LAK on r²SCAN geometries run on glassy InGaZnO4, O atom (bonded to 1 In, 1 Ga and 1 Zn; 3.25 Å from the defect) at an O vacancy (charge +2; the missing O was bonded to 1 In, 1 Ga and 2 Zn; nearest metals Ga at 2.0 Å, Zn at 2.1 Å, Zn at 2.2 Å, In at 2.4 Å and Ga at 3.5 Å) (remark: such values missed their lab check; a learned potential made the glass) finished: ¹⁷O quadrupole coupling constant (C_Q) = 3.75 MHz